Simulation summary

formula  system  functional  work function [eV]
(110)-oriented half-Heusler TaRhSn surface  top layer TaRhSn, then TaRhSn  r2SCAN  4.4